formula	space group	system	functional	result
zinc-blende InP	-	B interstitial, charge +1	DFT-PBEsol	distance between B and its nearest P neighbour 1.75 Å; bond-stretching force constant k between B and its nearest P neighbor 26.1 eV/Å²; distance between B and its nearest In neighbour 2.27 Å; bond-stretching force constant k between B and its nearest In neighbor 8.3 eV/Å²; d(B–In) for the 2nd–4th nearest In atoms 2.92 Å; radial force constant k_r between B and each of the 2nd to 4th closest neighbouring In atoms 0.3 eV/Å²
zinc-blende AlP	F-43m	substitutional B on the Al site, neutral	DFT-PBEsol	separation between the boron atom and each of its 4 nearest phosphorus atoms 2.07 Å; harmonic boron–phosphorus stretch constant for the 4 closest phosphorus atoms 4.7 eV/Å²
zinc-blende GaP	F-43m	substitutional B on the Ga site, neutral	DFT-HSE06	separation between the boron atom and each of its 4 nearest phosphorus atoms 2.07 Å; harmonic boron–phosphorus stretch constant for the 4 closest phosphorus atoms 4.7 eV/Å²